compound, space group, theory, result
triclinic PbBiO(PO4), No. 2, r2SCAN, electron effective mass 0.73 m_e
D022 hafnium trialuminide, No. 139, r2SCAN, bulk modulus 114 GPa
monoclinic Ag3SnBr2F6, No. 12, HSE06, sizes of the largest moments within atomic spheres (Ag) 0.35 μB; sizes of the largest moments within atomic spheres (Br) 0.14 μB
Mn2Co2Ni2InAl, P-4m2, r2SCAN, magnetisation 1.17 T; spin polarisation at Fermi level 58 %
alpha-Na2MgPb, -, r2SCAN, elastic constant (C11) 63.2 GPa; elastic constant (C12) 15.3 GPa; elastic constant (C13) 5.3 GPa; elastic constant (C33) 38.5 GPa; elastic constant (C44) 13.6 GPa
rhombohedral Li2MgHgI6, No. 146, r²SCAN+rVV10 shifted to the HSE06 gap, refractive index at 589 nm (across c) 2.35; refractive index at 589 nm (along c) 2.08
triclinic C18H15NO4, No. 2, r²SCAN+rVV10, "electrons per atom (filled shells, N 2p) 3.6; band centre from the valence band top (filled shells, N 2p) -6.04 eV"
rhombohedral Rb3Np3VS8, No. 166, r²SCAN+rVV10, electron density of states mass 4.1 m_e; effective density of conduction states at 300 K 2.1e+20 per cm³; distance to the next conduction band of its spin 0.00 eV; distance to the conduction bottom of the other spin 0.90 eV; hole mass 5.6 m_e; hole density of states mass 5.3 m_e
cubic Ga7AlSb8, No. 216, HSE06, calculated band gap with spin-orbit coupling 0.69 eV
orthorhombic NpRu2RhB2, No. 65, r2SCAN, colour CIELAB (L*) 76; colour CIELAB (a*) 4; colour CIELAB (b*) 3; colour CIELAB (C*) 5
rhombohedral zirconium disulphide, No. 166, r²SCAN+rVV10, distance to the next valence band 0.07 eV
tetragonal AgCuZnGeTe4, No. 82, r²SCAN+rVV10, "band centre from the Fermi level (filled shells, Te 5p) -3.22 eV"
tetragonal Ti2Pd2InBi, No. 122, r2SCAN, "electrons per atom (filled shells, In 5p) 2.6; band centre from the valence band top (filled shells, In 5p) -2.06 eV; electrons per atom (filled shells, Bi 6s) 1.7; band centre from the valence band top (filled shells, Bi 6s) -11.60 eV; electrons per atom (filled shells, Bi 6p) 3.7; band centre from the valence band top (filled shells, Bi 6p) -3.26 eV"
tetragonal LaPdGe3, No. 107, r2SCAN, mean Bader charge (La) 1.59 e; mean Bader charge (Pd) -0.80 e; mean Bader charge (Ge) -0.26 e
tetragonal LaAlSi, No. 109, r2SCAN, width of hyperbolic range 0.00 eV; mean interband ε2 from 800 to 2500 nm 38
triclinic CsHgAsO4, No. 2, r2SCAN, electron effective mass 0.60 m_e
rhombohedral C12H24INaO6, No. 148, r²SCAN+rVV10, hole mass (in the ab plane) 19 m_e; hole mass (along c) 45 m_e
monoclinic PtTe2I, No. 12, r²SCAN+rVV10, "electrons per atom (filled shells, Pt 5d) 8.9; band centre from the Fermi level (filled shells, Pt 5d) -3.83 eV; electrons per atom (filled shells, Te 5s) 1.9; band centre from the Fermi level (filled shells, Te 5s) -11.51 eV; electrons per atom (filled shells, Te 5p) 3.9; band centre from the Fermi level (filled shells, Te 5p) -3.52 eV"
trigonal Ac6MgGe2S14, No. 143, r²SCAN+rVV10, mean Bader basin volume (Mg) 5.9 Å³; mean Bader basin volume (Ac) 24.0 Å³; mean Bader basin volume (Ge) 12.2 Å³; mean Bader basin volume (S) 29.3 Å³
orthorhombic La2Pt6ZnP, No. 59, r2SCAN, quadrupole coupling size (Zn) 19.7 MHz; highest NQR line (Zn) 5.90 MHz; field gradient Vzz (P) 0.73 ×10²¹ V/m²; field gradient's asymmetry (P) 0.77
cubic MgMoFe4, No. 216, r2SCAN, plasma frequency 3.17 eV; rms Fermi velocity 3.05 ×10⁵ m/s; resistivity times mean free path 16.0 ×10⁻¹⁶ Ω m²; spin polarisation of current 26 %
Ag2Mo3O10, C2/m, r2SCAN, formation energy -1.60 eV/atom
monoclinic LaCeY2N4, No. 10, r2SCAN, magnetic moment 0.00 μB/atom
KCuUS4, P-1, HSE06, calculated band gap 1.46 eV